{"compound": "pristine (010) surface of β-Ga₂O₃", "system": "ordered monolayer of the thiol C12H26S (R-SH → RS* + H*, R = dodecyl, H* on a surface anion), 2.91 molecules per nm², 2 per cell", "method": "rev-vdW-DF2", "remark": "this kind of calculation missed its lab check; such changes were mostly too negative", "work function change upon coating (vacuum level shift, no band bending) [eV]": -1.26}
{"compound": "SiH(NMe2)3 adsorbed on bare β-Si3N4(0001)", "system": "coverage 0.67 per nm², intact", "method": "r²SCAN+rVV10", "remark": "the surface is metastable, as it has a lower form; at best metastable, as a reacted form is lower in r2SCAN+rVV10", "sum of the net atomic Bader charges over the adsorbate [e]": 0.00, "adsorption-induced vacuum level shift [eV]": -1.55}
{"compound": "α-Al₂O₃ (0001) (hydroxylated, bridging OH: 15.3 nm⁻²)", "system": "Ga atom (in Cl3Ga; bonded to 3 Cl, and to O of the surface; one of 2 alike) of reacted Ga2Cl6 (split into 2 × Cl3Ga (on O)), coverage 0.73 per nm²", "method": "PBEsol ΔSCF on r²SCAN+rVV10 geometries", "remark": "its lab check passed, but had no case like this; its calibration, in a metal, may not carry over; other products may be lower", "Ga 2p3/2 binding energy (referenced to the vacuum level of the adsorbate-free surface, calibrated to one measured line) [eV]": 1122.60}
{"compound": "alpha-quartz SiO2", "space_group": "P3221", "system": "Ge on Si's site next to Mg on Si's site, charge -1, spin 1/2, about C1 symmetry", "method": "DD-PBE0 on HSE06 geometries", "remark": "HSE06, which gave the structure, may spread the hole too far", "total germanium spin population [electrons]": -0.01, "total magnesium spin population [electrons]": -0.01, "total oxygen spin population [electrons]": 1.02, "total silicon spin population [electrons]": 0.00}
{"compound": "zinc-blende gallium phosphide", "system": "Sn_P defect, in its lowest form at each charge", "method": "hybrid DFT (HSE06)", "remark": "not checked against measurements", "CTL (0/-1) referenced to the valence band edge, cell volume changed hydrostatically by -1.5% [eV]": 0.543, "CTL (0/-1) referenced to the valence band edge, cell volume changed hydrostatically by +1.5% [eV]": 0.545, "(0/-1) transition level above the valence band maximum under -2% biaxial (001) in-plane strain, for the lowest-energy orientation [eV]": 0.523, "(0/-1) transition level above the valence band maximum under +2% biaxial (001) in-plane strain, for the lowest-energy orientation [eV]": 0.457, "Fermi level above EV at which the stable charge state changes between 0 and -1, for the lowest-energy defect orientation at -1% strain under uniaxial stress along [110] [eV]": 0.522, "Fermi level above EV at which the stable charge state changes between 0 and -1, for the lowest-energy defect orientation at +1% strain under uniaxial stress along [110] [eV]": 0.531}
{"compound": "zircon-type ZrSiO₄", "system": "Bᵢ defect", "method": "r²SCAN with HSE06 band edges", "remark": "a lower state may be missing; a charge may not be stable; such peaks were too low in GaN", "PL peak position for radiative hole capture by the -2 charge state [eV]": 4.09}
{"compound": "SiC (polytype 4H, P63mc) with 7.6×10²⁰ cm⁻³ of Te impurities at 1.56% occupancy of the C sublattice", "system": "periodic array of neutral dopants, site beside 4 Si (hexagonal), at the undoped r2SCAN lattice, site symmetry m, no spin-orbit coupling", "method": "TASK on r²SCAN geometries", "remark": "not checked against measurements; another form is close in energy, and other methods may prefer it; one dopant per cell can't show mixed charge states", "host-band free-carrier count per dopant": 0.00}
{"compound": "[Cu(C₇H₅O₃)(OH)]⁻ dissolved in water", "system": "linear, singlet, ligand bound by 1 carboxyl O, protonated at phenolic O; ligand, in any protonation state: salicylate", "method": "B3LYP-D4/C-PCM with no outer waters", "Cu-O(carboxy) bond length [Å]": 1.882, "r(Cu-OH) [Å]": 1.844}
{"compound": "slab model of the monoclinic ZrO₂ (-111) surface (P21/c, free-standing, 6 cation layers)", "system": "bare, doped with 2 La for Zr and 1 O vacancy per 44 Å² cell, dopants in the second cation layer", "method": "PBEsol on r²SCAN+rVV10 geometries", "remark": "the same calculation in r2SCAN+rVV10 missed its lab check; includes a move of the O vacancy to the surface", "dopant segregation energy (mid-film reference, negative when segregation is favored) [eV per La]": -0.390}
{"compound": "a shorted capacitor of tetragonal (P4mm) PbZr0.5Ti0.5O3 (001) between Co-ended CoAl(001) electrodes", "system": "16 cation planes thick, ending in (Zr,Ti)O2 below and PbO above, ordered alloy, CsCl-type CoAl strained to fit the film, abrupt single-domain model, polarized toward the top interface, planes counted from the interface that the polarization points away from", "method": "r²SCAN+rVV10", "remark": "not checked against measurements", "average cation Bader charge in cation layer 13 [e]": 2.46, "average cation Bader charge in cation layer 14 [e]": 1.40, "average cation Bader charge in cation layer 15 [e]": 2.45, "average cation Bader charge in cation layer 16 [e]": 0.83}
{"compound": "In_Zn-doped Zn₂SnO₄ (P₄₁₂₂) at 12.5% site fraction, 3.1×10²¹ In/cm³", "system": "periodic array of neutral dopants, site beside 4 O, at the undoped r2SCAN lattice, site symmetry 2, no spin-orbit coupling", "method": "TASK on r²SCAN geometries", "remark": "not checked against measurements; another form is close in energy, and other methods may prefer it", "EF relative to the CB edge (undoped host, rigid bands, equal number of added electrons) [eV]": 1.801, "N(EF) of the undoped host with rigid bands filled to the same electron concentration [per eV per cm³]": 3.8e+21}
{"compound": "a-Al₂SiO₅", "system": "reaction Al-O + NH3 → Al-NH2 + H-O of one molecule with one Al-O bond, at one 1.8 Å bond picked as typical, with the attacked Al bonded to 4 O, and the leaving O to 1 Si and 2 Al at angles of 92° and 138° to the bond", "method": "r²SCAN on r²SCAN+rVV10 geometries", "remark": "not checked against measurements; a learned potential made the glass; other bonds change too; the search is unsure in glasses with a metal", "reactant complex energy with respect to the isolated molecule and the empty glass [eV]": 0.15}
{"compound": "the gas-phase ligand exchange SiH2I2 + Si(CH3)3(N(CH3)2) → SiH2IN(CH3)2 + SiI(CH3)3", "method": "ωB97X-D3(BJ)", "length of the reacting Si–I bond in the first reactant [Å]": 2.41, "Mayer bond order of the reacting Si-I bond in the first reactant": 1.18, "Hirshfeld stockholder charge of the first reactant's silicon atom [e]": 0.24, "Si–N bond length (reacting bond, second reactant) [Å]": 1.74, "Mayer bond index for the Si-N bond that reacts in the second reactant": 1.07, "Hirshfeld atomic charge q(Si) in the second reactant [e]": 0.41}
{"compound": "amorphous phase of In-Ga-Zn-O with 2:1:3 cation stoichiometry", "system": "In atom (bonded to 5 O; 2.72 Å from the defect) at interstitial H (charge +1; as a hydroxyl; nearest metals In at 2.6 Å, Ga at 2.6 Å, In at 2.7 Å, In at 3.1 Å and In at 3.2 Å)", "method": "LAK on r²SCAN geometries", "remark": "such values missed their lab check, which had only other elements; a learned potential made the glass; includes a lasting rearrangement of the glass", "C_Q(¹¹⁵In) [MHz]": -146}
{"compound": "vapor-phase ligand metathesis of SiH₂ICH₂CH₃ with Zn(C₂H₅)₂ giving SiH₂(CH₂CH₃)₂ and Zn(C₂H₅)I", "method": "PBE0-D3(BJ)//ωB97X-D3(BJ)", "remark": "not checked against measurements", "ΔH‡(298 K) relative to separated reactants on the singlet surface [kJ mol⁻¹]": 69.4}
{"compound": "monoclinic HfO₂ with a fluorinated (001) face carrying bridging fluorine at an areal density of 7.6 nm⁻²", "system": "O atom (bonded to H and O, and to Hf of the surface; donating an H bond to F, donating an H bond to O; one of 2 alike) of intact adsorbed H2O2, coverage 0.95 per nm²", "method": "PBEsol ΔSCF on r²SCAN+rVV10 geometries", "remark": "not checked against measurements; one of several forms of this termination; the surface is metastable, as it has a lower form; less sure, as electrons probably drifted into a level that the hole pulls down", "O 1s core-level shift with respect to O bound to H and another O in gaseous H₂O₂ [eV]": -0.69}